PBEsol predicts that monoclinic HgZn7Se4S4 in Pm, #6 ((001) plane strained biaxially by +2%) has a mean electron effective mass of 0.11 m_e.